First-principles data

cubic Ba2BiTaO6 (Fm-3m)
functional: GGA-PBE
V/N: 16.3 Å³/atom

In2GaN2Sb (P3m1)
functional: LDA
electronic density of states near the Fermi level (within about 0.2 eV): 0.235 states/eV per atom

KLaZr2O6 (P4/mmm)
functional: HSE06@PBE
theoretical minimum direct energy gap: 5.147 eV

BaSrZr2O6 (R3m)
functional: rigid-ion Morse (force field)
remark: doubtful
V/N: 14.6 Å³/atom

orthorhombic ordered Ge₀.₅Si₀.₅O₂ (Cmmm, orthorhombic), under uniaxial strain of -1.5% in the [100] direction
functional: GGA-PBEsol
strain energy per atom: 3.305 meV per atom
σ_uniaxial (tensile > 0): -7.816 GPa

trigonal TiSi₂C₃ (P3m1, trigonal), (0001)-plane biaxial strain: -1.5%
functional: PET-OMat-S (machine-learned potential)
V/N: 11.2 Å³/atom

Sr2CaO3 (P-3m1), +2.4% biaxial strain in the (0001) plane
functional: GGA-PBE
lattice parameter along the a axis: 3.681 Å
cell length c: 8.693 Å
crystal density: 4.287 g/cc
average nearest-neighbour interatomic distance: 2.558 Å
shortest bond length from Ca to its first coordination sphere: 2.516 Å
longest Ca bond length in the first coordination shell: 2.516 Å

rhombohedral ordered Zn₀.₅Hg₀.₅S₀.₅Se₀.₅ (R3m, rhombohedral), (0001) in-plane biaxial strain of +1%, no out-of-plane cell relaxation
functional: Stillinger-Weber (force field)
strain energy per atom: 2.456 meV per atom
⟨σ∥⟩ (tension positive): 1.608 GPa

monoclinic Al₂B₃N₄P (Cm, monoclinic), P = 1.5 GPa
functional: rev-vdW-DF2
longest B bond length in the first coordination shell: 1.406 Å
relative volume change: -2.210 %

Rh (Fm-3m)
functional: GGA-PBEsol
lattice parameter along the a axis: 3.783 Å
crystal density: 12.62 g/cc
average nearest-neighbour interatomic distance: 2.675 Å
shortest bond length from Rh to its first coordination sphere: 2.675 Å
longest Rh bond length in the first coordination shell: 2.675 Å
experiment: a = 3.805 Å (fcc), density 12.43 g/cm³ (initial density of shock-compression samples)

rhombohedral ordered CdGe₀.₅Si₀.₅O₃ (R3, rhombohedral), uniaxial [0001] strain of +2.4%, laterally clamped
functional: r²SCAN
remark: without LO-TO splitting
maximum zone-center phonon frequency (no LO-TO splitting): 728 cm^-1

hexagonal ordered AlSe₀.₅S₀.₅ (P6̄m2, hexagonal)
functional: rev-vdW-DF2
bulk modulus B: 33 GPa

rhombohedral ordered Hg₀.₅Zn₀.₅Se (R3m, rhombohedral), (0001)-plane biaxial strain: -2%
functional: PET-OMat-S (machine-learned potential)
lowest optical-branch frequency at the BZ center (negative for an imaginary mode): 32.87 cm^-1

Li2Mn3VO8 (R-3m)
functional: GGA-PBEsol
ΔHf: -2.05 eV/atom

trigonal ordered CuIn₀.₅Al₀.₅S₂ (P3̄m1, trigonal)
functional: GGA-PBE
ΔHf: -0.52 eV/atom

tetragonal PtRuBe₂ (P4/mmm, tetragonal), P = 8 GPa
functional: GGA-PBEsol
lowest optical-branch frequency at the BZ center (negative for an imaginary mode): 123.2 cm^-1